Computed values

r2SCAN+rVV10 predicts that cubic TiN(100) on top of cubic GaSb(100) has a minimum atom–atom distance between film and substrate of 2.02 Å and an interface dipole of -1.52 eV.
r2SCAN+rVV10 predicts that hexagonal La(0001) on top of orthorhombic InBr(010) has a minimum atom–atom distance between film and substrate of 3.01 Å and an interface dipole of -0.401 eV.